First-principles data

| Crystal | Space group | Functional | Formation energy per atom [eV atom⁻¹] |
|---|---|---|---|
| ScAsTe | Pnma, #62 | r2SCAN | -1.10 |
| ordered Mg1.5Zn1.5Ga4 | Immm, #71 | r2SCAN | -0.06 |
| double perovskite Ba2NiMoO6 | - | r2SCAN+U | -2.49 |
| Co2NiSi2 | Pmma | r2SCAN | -0.35 |